First-principles data

Task: estimate the PBEsol energies in the five-frequency model result for Pb dissolved in Cu at 300°C under −0.5 GPa (remark: positive pressure is hydrostatic tension).
Answer: activation energy Q for solute diffusion 1.67 eV

Q: What does PBEsol energies in the five-frequency model give for Sb dissolved in Cu at 290°C under +1 GPa (remark: positive pressure is hydrostatic tension)?
A: The activation energy Q for solute diffusion is 1.68 eV.